Computed values

When Ti on Si's site in 4H-SiC in P63mc (4H polytype, quasi-cubic (k) Si site, neutral, 1e20 defects/cm³, averaged over directions) is calculated with r2SCAN + T-matrix and Boltzmann transport (remark: this method missed its lab check), the lattice thermal conductivity κ_L at room temperature for a boundary mean free path of 20 nm is 26.3 W/m·K, the lattice thermal conductivity κ_L at room temperature for a boundary mean free path of 100 nm is 58.7 W/m·K and the lattice thermal conductivity κ_L at room temperature for a boundary mean free path of 1000 nm is 115 W/m·K.